Calculated properties

gas-phase dissociation ZrCl2(NMe2)2⁻ → ZrCl2(NMe2) + NMe2⁻ by ωB97M-V//ωB97X-D3(BJ) (remark: not checked against measurements) -> dissociation energy at 0 K 3.86 eV
dissociation of gaseous MoF(OH)⁻ into MoF⁻ and OH by ωB97M-V//ωB97X-D3(BJ) (remark: not checked against measurements; a ground state's spin is unsure) -> dissociation energy at 0 K 4.16 eV
gas-phase dissociation GeMe3(StBu)⁻ → GeMe2(StBu)⁻ + CH3 by ωB97M-V//ωB97X-D3(BJ) (remark: not checked against measurements; the ion is at best metastable) -> dissociation energy at 0 K 0.86 eV
dissociation of OsF<sub>4</sub>⁻ into OsF<sub>3</sub>⁻ and F in the gas phase by ωB97M-V//ωB97X-D3(BJ) (remark: not checked against measurements) -> dissociation energy at 0 K 5.67 eV
gas-phase dissociation SnMe2(SiH3)⁺ → SnMe(SiH3)⁺ (rearranged) + CH3 by ωB97M-V//ωB97X-D3(BJ) (remark: not checked against measurements) -> dissociation energy at 0 K 2.44 eV
gas-phase dissociation Zr(CH2tBu)Cl3⁻ → ZrCl3⁻ + CH2tBu by ωB97M-V//ωB97X-D3(BJ) (remark: not checked against measurements; a ground state's spin is unsure) -> dissociation energy at 0 K 2.78 eV
gas-phase reaction SiBr⁻ → Si⁻ + Br by ωB97M-V//ωB97X-D3(BJ) (remark: not checked against measurements) -> dissociation energy at 0 K 3.69 eV
the gas-phase dissociation RuMeF3⁺ (rearranged) → RuF3⁺ + CH3 by ωB97M-V//ωB97X-D3(BJ) (remark: not checked against measurements; a ground state's spin is unsure; spin-contaminated; lacks the spin-orbit correction) -> dissociation energy at 0 K 3.10 eV
gas-phase dissociation GeMe2(NMe2)⁻ → GeMe2 + NMe2⁻ by ωB97M-V//ωB97X-D3(BJ) (remark: not checked against measurements; a structure keeps a stray imaginary mode) -> dissociation energy at 0 K 2.80 eV
gas-phase elimination of atomic fluorine from AsFBr2⁺ yielding AsBr2⁺ by ωB97M-V//ωB97X-D3(BJ) (remark: not checked against measurements) -> dissociation energy at 0 K 2.53 eV
gas-phase reaction AlF(NH<sub>2</sub>)⁻ → Al(NH<sub>2</sub>) + F⁻ by ωB97M-V//ωB97X-D3(BJ) (remark: not checked against measurements) -> dissociation energy at 0 K 2.93 eV
gas-phase dissociation CuCp(SMe2)⁻ (in loosely held pieces) → Cu(SMe2)⁻ (as loosely held pieces) + Cp by ωB97M-V//ωB97X-D3(BJ) (remark: not checked against measurements; a ground state's spin is unsure) -> dissociation energy at 0 K 2.66 eV
gas-phase dissociation AlMe2(CH2SiMe3)⁺ → AlMe2 + CH2SiMe3⁺ (rearranged) by ωB97M-V//ωB97X-D3(BJ) (remark: not checked against measurements) -> dissociation energy at 0 K 1.84 eV
the gas-phase dissociation BaI⁻ → Ba + I⁻ by ωB97M-V//ωB97X-D3(BJ) (remark: not checked against measurements) -> dissociation energy at 0 K 1.27 eV
the gas-phase dissociation TaO2(OH)⁻ → TaO2⁻ + OH by ωB97M-V//ωB97X-D3(BJ) (remark: not checked against measurements) -> dissociation energy at 0 K 5.06 eV
gas-phase fragmentation of LaCl<sub>3</sub>(OH<sub>2</sub>)⁺ to Cl⁺ and neutral LaCl<sub>2</sub>(OH<sub>2</sub>) by ωB97M-V//ωB97X-D3(BJ) (remark: not checked against measurements) -> dissociation energy at 0 K 8.80 eV